First-principles data

r2SCAN+rVV10 gives the (11-1) surface of AgInI4 (P2/c) an ionization potential of 6.15 eV. r2SCAN+rVV10 predicts that Ag1 S1 Sb1(100) surface (#62) has an ionization potential of 4.83 eV. DFT (r2SCAN) predicts that Li1 Ni1 O2(10-1) surface (#12) has an ionization potential of 5.18 eV. r2SCAN+rVV10 predicts that ordered CdTe₀.₇₅Se₀.₂₅(010) surface (#31) has an ionization potential of 5.56 eV. r2SCAN+rVV10 gives Cu2 K1 Nb1 S4(010) surface (#40) an ionization potential of 4.77 eV. DFT (r2SCAN) predicts that the (001) surface of SrReO4 (I41/a) has an ionization potential of 4.03 eV. r2SCAN+U predicts that columbite-type NiV₂O₆(010) surface has an ionization potential of 8.04 eV. r2SCAN+rVV10 gives the (100) surface of TeBrCl (P21/c) an ionization potential of 5.88 eV.